Formula  Space group  Functional  Remark  Result
rhombohedral Mn₃WO₆  R3  r²SCAN+U  -  phonon cut-off frequency ν_max 776 1/cm; maximum longitudinal phonon frequency at the Gamma point 776 1/cm; mean phonon frequency 328 1/cm; Debye temperature from the mean phonon frequency 629 K; width of the largest phonon bandgap 51 1/cm; zero-point energy 61.0 meV atom⁻¹
orthorhombic BaMn₂O₃  Immm  r²SCAN+U  -  phonon cut-off frequency ν_max 570 1/cm; maximum longitudinal phonon frequency at the Gamma point 570 1/cm; mean phonon frequency 251 1/cm; Debye temperature from the mean phonon frequency 481 K; width of the largest phonon bandgap 13 1/cm; zero-point energy 46.6 meV atom⁻¹
hexagonal SnTeSe₃  P6₃mc  r²SCAN+rVV10  has imaginary modes; may be too low, without LO-TO splitting  phonon cut-off frequency ν_max 211 1/cm
tetragonal ordered Sr₀.₂₅Ca₀.₇₅Se  P4/mmm  r²SCAN+rVV10  -  phonon cut-off frequency ν_max 264 1/cm; maximum longitudinal phonon frequency at the Gamma point 264 1/cm; mean phonon frequency 144 1/cm; Debye temperature from the mean phonon frequency 276 K; width of the largest phonon bandgap 0 1/cm; zero-point energy 26.8 meV atom⁻¹
tetragonal CuIn₂AsTe₂  I4̄m2  r²SCAN+rVV10  may be too low, without LO-TO splitting  phonon cut-off frequency ν_max 222 1/cm
tetragonal AlTiN₂  P4/mmm  DFT (r2SCAN)  -  phonon cut-off frequency ν_max 698 1/cm; mean phonon frequency 426 1/cm; Debye temperature from the mean phonon frequency 817 K; width of the largest phonon bandgap 0 1/cm; zero-point energy 79.2 meV atom⁻¹; cV(298 K) 0.683 J/(g K)
monoclinic Cs₄Cu₃F₁₀  C2  DFT (r2SCAN)  -  phonon cut-off frequency ν_max 515 1/cm; maximum longitudinal phonon frequency at the Gamma point 515 1/cm; mean phonon frequency 196 1/cm; Debye temperature from the mean phonon frequency 376 K; width of the largest phonon bandgap 47 1/cm; zero-point energy 36.4 meV atom⁻¹
Na₄Ga₃Si₃O₁₂Br sodalite  -  DFT (r2SCAN)  -  phonon cut-off frequency ν_max 1055 1/cm; mean phonon frequency 409 1/cm; Debye temperature from the mean phonon frequency 784 K; width of the largest phonon bandgap 257 1/cm; zero-point energy 76.0 meV atom⁻¹; cV(298 K) 0.627 J/(g K)